Compound, Space group, Case, Method, Remark, Result
α-quartz silicon(IV) oxide, P3221, "Ge_Si–Mg_Si, charge -1, spin 1/2, about C1 symmetry, nucleus: Si with 4 O at 1.61 to 1.62 Å, 5.78 Å from the atom with the most spin", DD-PBE0 on HSE06 geometries, "HSE06, which gave the structure, may spread the hole too far; the isotropic part lacks core polarization", ²⁹Si isotropic hyperfine coupling constant 0.70 MHz; ²⁹Si dipolar hyperfine coupling T (A∥ = a_iso + 2T) -0.17 MHz
"hydroxylated monoclinic HfO2(-111), with 2.3 terminal OH, 2.3 bridging OH and 2.3 H2O per nm²", -, "surface Hf atom (bonded to 6 O, and to O of the adsorbate; 2.0 Å below the adsorbate-free surface's top heavy atom) beside intact adsorbed EtOH, coverage 0.76 per nm²", HSE06 ΔSCF on r²SCAN+rVV10 geometries, "its lab check passed, but had no case like this; less sure for a transition metal in a compound", hafnium 4f7/2 core-electron binding energy shift (ΔCEBE) from the same level in the substrate 0.29 eV